Simulation summary

r²SCAN run on AsBaK in F-43m finished: ρ = 3.51 g/cm3, formation energy with respect to competing phases = 19 meV/atom, cohesive energy per atom = 2.89 eV atom⁻¹